Relaxed structures from a DFT study of atomic O adsorbed on Ir(211) precovered with 1.8 CH2CHCH2 per nm²

They can include metastable forms and reference structures, such as a clean host or a free molecule. Learned potentials proposed many of the starting structures, and made any amorphous part.

A slab (C6H10Ir72O), relaxed in rev-vdW-DF2 with the first 36 atoms held:
89
Lattice="10.5678 0 0 -2.1136 10.3543 0 0 0 25" pbc="T T F"
Ir 9.511 0.863 6
Ir 7.397 2.589 6
Ir 5.284 4.314 6
Ir 3.17 6.04 6
Ir 1.057 7.766 6
Ir -1.057 9.492 6
Ir 3.523 0 6.788
Ir 1.409 1.726 6.788
Ir -0.705 3.451 6.788
Ir 7.75 5.177 6.788
Ir 5.636 6.903 6.788
Ir 3.523 8.629 6.788
Ir 5.988 0.863 7.575
Ir 3.875 2.589 7.575
Ir 1.761 4.314 7.575
Ir -0.352 6.04 7.575
Ir 8.102 7.766 7.575
Ir 5.988 9.492 7.575
Ir 0 0 8.363
Ir 8.454 1.726 8.363
Ir 6.341 3.451 8.363
Ir 4.227 5.177 8.363
Ir 2.114 6.903 8.363
Ir 0 8.629 8.363
Ir 2.466 0.863 9.151
Ir 0.352 2.589 9.151
Ir 8.806 4.314 9.151
Ir 6.693 6.04 9.151
Ir 4.579 7.766 9.151
Ir 2.466 9.492 9.151
Ir 7.045 0 9.938
Ir 4.932 1.726 9.938
Ir 2.818 3.451 9.938
Ir 0.705 5.177 9.938
Ir -1.409 6.903 9.938
Ir 7.045 8.629 9.938
Ir 9.499 0.847 10.713
Ir 7.379 2.571 10.715
Ir 5.268 4.29 10.712
Ir 3.153 6.016 10.711
Ir 1.038 7.743 10.713
Ir -1.07 9.469 10.71
Ir 1.396 1.705 11.462
Ir 9.846 3.43 11.466
Ir 7.737 5.161 11.458
Ir 5.622 6.88 11.455
Ir 3.505 8.612 11.459
Ir 1.398 10.333 11.46
Ir 5.992 9.502 12.246
Ir 5.991 0.874 12.303
Ir 3.894 2.593 12.273
Ir 1.766 4.342 12.305
Ir -0.349 6.057 12.282
Ir 8.115 7.778 12.295
Ir 0.015 0.005 13.12
Ir 8.453 1.735 13.123
Ir 6.35 3.472 13.12
Ir 4.241 5.178 13.122
Ir 2.116 6.912 13.121
Ir 0.016 8.642 13.117
Ir 4.54 7.709 13.75
Ir 2.462 0.848 13.776
Ir 0.356 2.576 13.786
Ir 8.794 4.298 13.772
Ir 6.686 6.052 13.776
Ir 2.481 9.471 13.776
Ir 2.783 3.36 14.54
Ir 4.928 1.674 14.576
Ir 0.656 5.107 14.555
Ir 9.082 6.882 14.563
Ir 7.008 8.581 14.586
Ir 4.902 10.29 14.578
O 6.074 9.584 15.941
C 4.828 2.938 16.435
H 5.747 3.532 16.382
H 1.744 6.672 16.449
H -0.132 8.374 16.365
C 3.561 3.68 16.466
C 1.019 5.848 16.488
C -0.872 7.572 16.468
H 3.681 4.76 16.622
C -0.375 6.228 16.611
C 4.937 1.548 16.731
H -1.05 5.485 17.043
H 4.053 1.009 17.09
H 5.889 1.165 17.103
H 2.806 3.246 17.142
H 1.333 5.02 17.132
H 8.819 7.843 17.063

A slab (C6H10Ir72O), relaxed in rev-vdW-DF2 with the first 36 atoms held:
89
Lattice="10.5678 0 0 -2.1136 10.3543 0 0 0 25" pbc="T T F"
Ir 9.511 0.863 6
Ir 7.397 2.589 6
Ir 5.284 4.314 6
Ir 3.17 6.04 6
Ir 1.057 7.766 6
Ir -1.057 9.492 6
Ir 3.523 0 6.788
Ir 1.409 1.726 6.788
Ir -0.705 3.451 6.788
Ir 7.75 5.177 6.788
Ir 5.636 6.903 6.788
Ir 3.523 8.629 6.788
Ir 5.988 0.863 7.575
Ir 3.875 2.589 7.575
Ir 1.761 4.314 7.575
Ir -0.352 6.04 7.575
Ir 8.102 7.766 7.575
Ir 5.988 9.492 7.575
Ir 0 0 8.363
Ir 8.454 1.726 8.363
Ir 6.341 3.451 8.363
Ir 4.227 5.177 8.363
Ir 2.114 6.903 8.363
Ir 0 8.629 8.363
Ir 2.466 0.863 9.151
Ir 0.352 2.589 9.151
Ir 8.806 4.314 9.151
Ir 6.693 6.04 9.151
Ir 4.579 7.766 9.151
Ir 2.466 9.492 9.151
Ir 7.045 0 9.938
Ir 4.932 1.726 9.938
Ir 2.818 3.451 9.938
Ir 0.705 5.177 9.938
Ir -1.409 6.903 9.938
Ir 7.045 8.629 9.938
Ir 9.491 0.842 10.715
Ir 7.379 2.562 10.719
Ir 5.267 4.291 10.714
Ir 3.155 6.019 10.708
Ir 1.044 7.751 10.71
Ir -1.076 9.476 10.71
Ir 1.392 1.706 11.457
Ir 9.853 3.436 11.454
Ir 7.731 5.157 11.457
Ir 5.622 6.883 11.456
Ir 3.505 8.612 11.465
Ir 1.393 10.335 11.468
Ir -0.348 6.045 12.241
Ir 5.999 0.868 12.337
Ir 3.885 2.603 12.282
Ir 1.775 4.325 12.296
Ir 8.127 7.775 12.276
Ir 5.997 9.504 12.275
Ir 0.003 0.014 13.118
Ir 8.475 1.732 13.133
Ir 6.348 3.466 13.113
Ir 4.24 5.189 13.109
Ir 2.122 6.907 13.121
Ir -0.007 8.635 13.12
Ir 2.457 0.851 13.776
Ir 0.34 2.601 13.776
Ir 8.765 4.263 13.751
Ir 6.717 6.048 13.777
Ir 4.564 7.744 13.768
Ir 2.435 9.475 13.783
Ir 6.995 8.548 14.529
Ir 4.894 1.693 14.559
Ir 2.729 3.428 14.558
Ir 0.664 5.131 14.584
Ir 9.114 6.869 14.591
Ir 4.899 10.273 14.584
O -0.262 6.165 15.925
H 5.993 3.562 16.184
C 5.41 2.652 16.368
H 3.963 5 16.359
C 3.323 4.115 16.46
C 7.173 9.383 16.451
H 8.145 9.884 16.544
C 6.014 10.296 16.515
C 3.992 2.841 16.589
H 8.332 1.007 16.677
C 4.684 9.806 16.683
H 4.541 8.733 16.841
H 5.915 1.949 17.036
H 3.446 2.037 17.089
H 2.445 4.272 17.093
H 7.103 8.518 17.13
H 6.038 0.074 17.156

A slab (C6H10Ir72O), relaxed in rev-vdW-DF2 with the first 36 atoms held:
89
Lattice="10.5678 0 0 -2.1136 10.3543 0 0 0 25" pbc="T T F"
Ir 9.511 0.863 6
Ir 7.397 2.589 6
Ir 5.284 4.314 6
Ir 3.17 6.04 6
Ir 1.057 7.766 6
Ir -1.057 9.492 6
Ir 3.523 0 6.788
Ir 1.409 1.726 6.788
Ir -0.705 3.451 6.788
Ir 7.75 5.177 6.788
Ir 5.636 6.903 6.788
Ir 3.523 8.629 6.788
Ir 5.988 0.863 7.575
Ir 3.875 2.589 7.575
Ir 1.761 4.314 7.575
Ir -0.352 6.04 7.575
Ir 8.102 7.766 7.575
Ir 5.988 9.492 7.575
Ir 0 0 8.363
Ir 8.454 1.726 8.363
Ir 6.341 3.451 8.363
Ir 4.227 5.177 8.363
Ir 2.114 6.903 8.363
Ir 0 8.629 8.363
Ir 2.466 0.863 9.151
Ir 0.352 2.589 9.151
Ir 8.806 4.314 9.151
Ir 6.693 6.04 9.151
Ir 4.579 7.766 9.151
Ir 2.466 9.492 9.151
Ir 7.045 0 9.938
Ir 4.932 1.726 9.938
Ir 2.818 3.451 9.938
Ir 0.705 5.177 9.938
Ir -1.409 6.903 9.938
Ir 7.045 8.629 9.938
Ir 9.499 0.848 10.717
Ir 7.378 2.571 10.715
Ir 5.267 4.29 10.713
Ir 3.153 6.02 10.708
Ir 1.036 7.745 10.713
Ir -1.07 9.469 10.716
Ir 1.393 1.705 11.465
Ir 9.846 3.432 11.465
Ir 7.734 5.164 11.46
Ir 5.624 6.88 11.458
Ir 3.503 8.613 11.458
Ir 1.399 10.338 11.46
Ir 5.992 0.875 12.303
Ir 3.891 2.594 12.276
Ir 1.779 4.336 12.286
Ir -0.352 6.057 12.274
Ir 8.113 7.772 12.304
Ir 5.997 9.501 12.251
Ir 0.017 0.002 13.124
Ir 8.453 1.742 13.124
Ir 6.35 3.473 13.124
Ir 4.232 5.178 13.12
Ir 2.113 6.91 13.121
Ir 0.019 8.644 13.124
Ir 4.534 7.711 13.749
Ir 2.463 0.848 13.779
Ir 0.356 2.595 13.786
Ir 8.791 4.307 13.777
Ir 6.67 6.049 13.776
Ir 2.478 9.474 13.776
Ir 2.767 3.366 14.543
Ir 0.624 5.115 14.541
Ir 4.931 1.673 14.579
Ir 9.108 6.887 14.579
Ir 6.99 8.583 14.581
Ir 4.895 10.293 14.583
O 6.062 9.584 15.947
H 5.621 3.661 16.324
C 4.745 3.011 16.43
C -0.176 7.004 16.441
H 0.231 8.02 16.381
C 3.445 3.681 16.502
C 0.8 5.908 16.475
H 1.834 6.242 16.631
C 4.963 1.634 16.732
H 3.51 4.76 16.692
C 9.005 6.849 16.734
H 4.132 1.041 17.126
H 5.95 1.335 17.093
H 0.53 5.077 17.147
H 8.643 5.879 17.089
H 8.453 7.712 17.113
H 2.708 3.189 17.155

A slab (C6H10Ir72O), relaxed in rev-vdW-DF2 with the first 36 atoms held:
89
Lattice="10.5678 0 0 -2.1136 10.3543 0 0 0 25" pbc="T T F"
Ir 9.511 0.863 6
Ir 7.397 2.589 6
Ir 5.284 4.314 6
Ir 3.17 6.04 6
Ir 1.057 7.766 6
Ir -1.057 9.492 6
Ir 3.523 0 6.788
Ir 1.409 1.726 6.788
Ir -0.705 3.451 6.788
Ir 7.75 5.177 6.788
Ir 5.636 6.903 6.788
Ir 3.523 8.629 6.788
Ir 5.988 0.863 7.575
Ir 3.875 2.589 7.575
Ir 1.761 4.314 7.575
Ir -0.352 6.04 7.575
Ir 8.102 7.766 7.575
Ir 5.988 9.492 7.575
Ir 0 0 8.363
Ir 8.454 1.726 8.363
Ir 6.341 3.451 8.363
Ir 4.227 5.177 8.363
Ir 2.114 6.903 8.363
Ir 0 8.629 8.363
Ir 2.466 0.863 9.151
Ir 0.352 2.589 9.151
Ir 8.806 4.314 9.151
Ir 6.693 6.04 9.151
Ir 4.579 7.766 9.151
Ir 2.466 9.492 9.151
Ir 7.045 0 9.938
Ir 4.932 1.726 9.938
Ir 2.818 3.451 9.938
Ir 0.705 5.177 9.938
Ir -1.409 6.903 9.938
Ir 7.045 8.629 9.938
Ir 9.498 0.841 10.715
Ir 7.385 2.573 10.717
Ir 5.265 4.297 10.715
Ir 3.154 6.016 10.713
Ir 1.04 7.745 10.708
Ir -1.077 9.471 10.713
Ir 1.399 1.708 11.46
Ir 9.848 3.431 11.465
Ir 7.733 5.157 11.465
Ir 5.621 6.889 11.46
Ir 3.511 8.606 11.458
Ir 1.389 10.338 11.458
Ir 5.997 0.873 12.251
Ir 3.879 2.6 12.304
Ir 1.778 4.319 12.275
Ir -0.334 6.062 12.286
Ir 8.103 7.782 12.275
Ir 6 9.498 12.304
Ir 0.019 0.014 13.124
Ir 8.471 1.728 13.124
Ir 6.339 3.468 13.124
Ir 4.237 5.199 13.124
Ir 2.12 6.903 13.12
Ir -0.001 8.635 13.12
Ir 2.42 9.436 13.749
Ir 2.479 0.844 13.776
Ir 0.349 2.572 13.778
Ir 8.811 4.32 13.786
Ir 6.678 6.033 13.778
Ir 4.558 7.774 13.776
Ir 0.658 5.089 14.541
Ir 9.082 6.838 14.542
Ir 4.897 1.663 14.582
Ir 2.815 3.399 14.579
Ir 6.995 8.615 14.579
Ir 4.878 10.308 14.582
O 6.063 0.955 15.947
C 2.657 4.705 16.436
H 3.558 5.323 16.357
C 8.311 8.719 16.434
H -1.825 9.722 16.351
C 1.377 5.418 16.484
C -1.309 7.601 16.487
H 1.477 6.499 16.65
C 2.816 3.319 16.734
H -0.269 7.91 16.657
C 6.921 8.608 16.734
H 1.953 2.755 17.104
H 3.783 2.976 17.107
H 6.535 7.655 17.109
H 6.398 9.492 17.104
H 0.625 4.967 17.15
H 8.959 6.776 17.151
